First-principles data

PBEsol run on tetragonal Sr-Ca-Au compound Sr₂CaAu (space group P4mm, #99) (remark: doubtful) finished: average band velocity magnitude at E_F = 3.463 10⁵ m/s
HSE06 run on ZrAgZn (space group P-6m2) finished: average band velocity magnitude at E_F = 4.777 10⁵ m/s
PBEsol run on WRuNi2 (space group I4/mmm) (remark: doubtful) finished: average band velocity magnitude at E_F = 2.475 10⁵ m/s
HSE06 run on WMoCo2 (space group Cmmm) (remark: doubtful) finished: average band velocity magnitude at E_F = 6.304 10⁵ m/s
HSE06 run on NiAs-type scandium monotelluride (space group P6₃/mmc, #194), uniaxial strain ∥ [11̄00]: +1% (remark: doubtful) finished: average band velocity magnitude at E_F = 4.640 10⁵ m/s
PBEsol run on cubic Ti-Mo-Ru compound TiMo₂Ru (space group F4̄3m, #216), at a pressure of 9 GPa finished: average band velocity magnitude at E_F = 3.197 10⁵ m/s
LAK run on tetragonal W-Nb-Mo-Al compound WNbMoAl (space group P4mm, #99) (remark: doubtful) finished: average band velocity magnitude at E_F = 3.182 10⁵ m/s
LDA (VWN) run on tetragonal Ag-Cu-Sn compound AgCuSn (space group I4mm, #107) (remark: doubtful) finished: average band velocity magnitude at E_F = 10.53 10⁵ m/s